First-principles data

formula	symmetry	theory	result
Hf2Ni2Cu	P4/mbm	r2SCAN	Ni quadrupolar coupling magnitude 25.9 MHz; frequency of the uppermost Ni NQR line 13.0 MHz; principal component of the electric field gradient at the copper site 3.59 ×10²¹ V/m²; asymmetry parameter η of the Cu EFG tensor 0.00; Cu quadrupolar coupling magnitude 19.1 MHz; frequency of the uppermost Cu NQR line 9.56 MHz
CaCoOsO6	P312	r2SCAN+U	Co quadrupolar coupling magnitude 11.6 MHz; frequency of the uppermost Co NQR line 2.44 MHz; principal component of the electric field gradient at the oxygen site -3.84 ×10²¹ V/m²; asymmetry parameter η of the O EFG tensor 0.57; O quadrupolar coupling magnitude 2.38 MHz; frequency of the uppermost O NQR line 0.676 MHz